Calculated properties

Q: What does r2SCAN shifted to the HSE06 gap + SOC give for KPb2P5O15 in Pc?
A: The refractive index at 589 nm (along a) is 1.74, the refractive index at 589 nm (along b) is 1.75 and the refractive index at 589 nm (perpendicular to the ab plane) is 1.75.

Task: estimate the r2SCAN+rVV10 result for C8H15NO2 in P-1.
Answer: electrons per atom (filled shells, N 2p) 4.0 and band centre from the valence band top (filled shells, N 2p) -6.74 eV